Computed values

DFT (PBEsol) predicts that iron silicide (Fe₅Si) (#164) ((0001) in-plane biaxial strain of -0.5%) has a density of electronic states g(E) within roughly 0.2 eV on either side of the Fermi level of 0.808 states/eV per atom, a spin polarisation of the electronic states near the Fermi level of -12.14 %, a max. atomic spin moment m_s of 2.315 Bohr magnetons, an E_MCA (positive: easy axis, negative: easy plane) of -0.001 meV per atom, a uniaxial magnetocrystalline anisotropy constant K_u (positive for easy axis) of -0.017 MJ/m³ and a local orbital moment on the most magnetic species of 0.036 Bohr magnetons.